Computed values

Q: What does HSE06 on r²SCAN+rVV10 geometries give for tetragonal (P42/nmc) ZrO2 (clamped to the polar phase's (001) plane at +1% biaxial strain, in its own lowest orientation) (remark: not checked against measurements)?
A: The computed energy gap is 5.7 eV.

Q: What does LDA on r²SCAN+rVV10 geometries give for an unsupported (210) nanosheet comprising 12 cationic layers of antipolar Pbca-Hf0.5Zr0.5O2 (orientation given in the axes of a 10.0 × 5.2 × 5.1 Å cell, Hf planes alternating with Zr planes, both faces clean) (remark: not checked against measurements)?
A: The E_surf (mean of both faces) is 1.8 J m⁻², the total energy relative to the bulk m-phase (P21/c) is 367.2 meV per cation, the parent-crystal ΔE vs. bulk monoclinic (P21/c) is 27.2 meV per cation and the absolute value of the vacuum-level discontinuity across the film is 0.16 eV.